When ScZrRuCo (space group P4mm) (ε_biax = +2.4% in the (100) plane, all other strains zero) is calculated with r2SCAN meta-GGA, the density of states within about 0.2 eV of the Fermi energy is 0.415 states/eV per atom, the average band velocity magnitude at E_F is 3.400 10⁵ m/s, the energy relative to the unstrained structure is 20.68 meV/atom and the mean in-plane stress (negative in compression) is 7.973 GPa.
When Zr₂HfN (space group P6₃/mmc) (constrained to the Zr₂TiN lattice) is calculated with HSEsol, the density of states within about 0.2 eV of the Fermi energy is 0.577 states/eV per atom.
We ran r2SCAN+SOC on HfZrNbTe₆ (space group P3m1) (under biaxial strain of +1.6% in the (0001) plane) and found that its density of states within about 0.2 eV of the Fermi energy is 0.425 states/eV per atom.
We ran SOGGA on Ba₂NiAgN (space group P4/mmm) and found that its density of states within about 0.2 eV of the Fermi energy is 0.498 states/eV per atom.
We ran HISS on inverse Heusler Fe₂CoSi (space group F4̄3m) (ε_biax = +1.5% in the (001) plane, all other strains zero) (remark: doubtful: the run may have ended in a false, metastable or unconverged electronic or spin state) and found that its density of states within about 0.2 eV of the Fermi energy is 0.494 states/eV per atom, its degree of spin polarisation around E_F is -55.41 %, its maximum spin magnetic moment on a single atom is 3.159 μB, its energy relative to the unstrained structure is 4.935 meV/atom and its mean in-plane stress (negative in compression) is 3.148 GPa.
We ran HISS on Nb₂AuC (space group P6₃/mmc) and found that its density of states within about 0.2 eV of the Fermi energy is 0.441 states/eV per atom.
When Zr₂TiRh (space group P4/mmm) is calculated with DFT (PBEsol), the density of states within about 0.2 eV of the Fermi energy is 1.314 states/eV per atom, the average band velocity magnitude at E_F is 2.658 10⁵ m/s, the Voigt–Reuss–Hill shear modulus is 45.50 GPa, the Hill-averaged Young's modulus is 122.8 GPa, the C11 is 185.6 GPa and the C12 is 119.0 GPa.
We ran HSE06 hybrid DFT on YRu₂RhB₂ (space group Cmmm) and found that its density of states within about 0.2 eV of the Fermi energy is 0.315 states/eV per atom.
We ran OFR2 on FeGe2 (space group I4/mcm) (+2.4% biaxial strain in the (110) plane, other dimensions held) and found that its density of states within about 0.2 eV of the Fermi energy is 0.449 states/eV per atom, its degree of spin polarisation around E_F is -2.94 % and its maximum spin magnetic moment on a single atom is 1.681 μB. When unstrained FeGe2 (I4/mcm) is measured, the ordered moment is 1 μB (for Fe, 4.2 K, approximate).
When Nb₄GaSi (space group I422) (constrained to the Zr₄GaSi lattice) is calculated with r2SCAN meta-GGA, the density of states within about 0.2 eV of the Fermi energy is 0.739 states/eV per atom.
When Mo₃Pb (space group Pm3̄n) is calculated with WC, the density of states within about 0.2 eV of the Fermi energy is 0.655 states/eV per atom.
We ran LAK on SrW2Si2C (space group P4/mmm) and found that its density of states within about 0.2 eV of the Fermi energy is 0.386 states/eV per atom.
We ran r2SCAN meta-GGA on CoZn5 (space group R32) and found that its density of states within about 0.2 eV of the Fermi energy is 0.412 states/eV per atom.
We ran DFT-LDA on NiS₂ (space group Pnnm) (constrained to the NiSe₂ lattice) and found that its density of states within about 0.2 eV of the Fermi energy is 0.809 states/eV per atom.
We ran HSE06 hybrid DFT on RhTeS₂ (space group C2/m) (under biaxial strain of +1.6% in the (001) plane) and found that its density of states within about 0.2 eV of the Fermi energy is 0.262 states/eV per atom and its average band velocity magnitude at E_F is 6.813 10⁵ m/s.
When CrGe₂ (space group I4/mmm) is calculated with r2SCAN meta-GGA, the density of states within about 0.2 eV of the Fermi energy is 0.138 states/eV per atom.
When rock-salt TiC (space group Fm-3m) is calculated with TM, the density of states within about 0.2 eV of the Fermi energy is 0.142 states/eV per atom.
When MoVSi₂ (space group P2/m) is calculated with DFT-LDA, the density of states within about 0.2 eV of the Fermi energy is 0.714 states/eV per atom and the average band velocity magnitude at E_F is 5.077 10⁵ m/s.
We ran HSEsol on rock-salt ZrC (ε_[111] = +2%, uniaxial) and found that its density of states within about 0.2 eV of the Fermi energy is 0.106 states/eV per atom, its energy relative to the unstrained structure is 6.953 meV/atom and its longitudinal stress in uniaxial tension (+) or compression (−) is 8.659 GPa.
We ran DFT-LDA on Ba3SrN4Br2 (space group P1) and found that its density of states within about 0.2 eV of the Fermi energy is 0.454 states/eV per atom.
We ran HSE06 hybrid DFT on Pd₃In (space group Pm3̄m) (ε_[110] = -0.8%, uniaxial) and found that its density of states within about 0.2 eV of the Fermi energy is 0.475 states/eV per atom, its average band velocity magnitude at E_F is 5.373 10⁵ m/s, its energy relative to the unstrained structure is 0.291 meV/atom and its longitudinal stress in uniaxial tension (+) or compression (−) is -0.745 GPa.
When Ir3In2Al (space group P4/mmm) (+3.6% biaxial strain in the (001) plane, other dimensions held) is calculated with DFT-LDA, the density of states within about 0.2 eV of the Fermi energy is 0.355 states/eV per atom.
We ran OFR2 on Ti2Mo (space group I4/mmm) and found that its density of states within about 0.2 eV of the Fermi energy is 1.618 states/eV per atom and its average band velocity magnitude at E_F is 2.614 10⁵ m/s.
When Sr₂RuGaN (space group P4/mmm) is calculated with optPBE-vdW, the density of states within about 0.2 eV of the Fermi energy is 0.455 states/eV per atom.
When LaPdPb2Si (space group I4mm) (on the lattice of LaPdGe2Si) is calculated with HSE06 hybrid DFT, the density of states within about 0.2 eV of the Fermi energy is 0.215 states/eV per atom.
When TaNb₂Mo₃Al₂ (space group C2) is calculated with r2SCAN meta-GGA, the density of states within about 0.2 eV of the Fermi energy is 0.896 states/eV per atom.
When SbBP₂ (space group P3m1) is calculated with DFT (PBEsol), the density of states within about 0.2 eV of the Fermi energy is 0.327 states/eV per atom.
When Ta₂W₂Ag (space group I4/mmm) (constrained to the Ta₂W₂Ru lattice) is calculated with LAK, the density of states within about 0.2 eV of the Fermi energy is 0.705 states/eV per atom.
We ran MS1 on Ti2MoCu (space group P4/mmm) and found that its density of states within about 0.2 eV of the Fermi energy is 0.974 states/eV per atom and its average band velocity magnitude at E_F is 3.339 10⁵ m/s.
When VCo (space group Pm3̄m) is calculated with HSEsol, the density of states within about 0.2 eV of the Fermi energy is 0.247 states/eV per atom, the degree of spin polarisation around E_F is 58.19 % and the maximum spin magnetic moment on a single atom is 1.809 μB.
We ran r2SCAN+D3(BJ) on KNaCdSn (space group F4̄3m) and found that its density of states within about 0.2 eV of the Fermi energy is 0.064 states/eV per atom.
We ran r2SCAN meta-GGA on BaCrNiAs₂ (space group I4̄m2) (under an applied pressure of 16 GPa) and found that its density of states within about 0.2 eV of the Fermi energy is 0.273 states/eV per atom, its degree of spin polarisation around E_F is 82.73 % and its maximum spin magnetic moment on a single atom is 2.478 μB.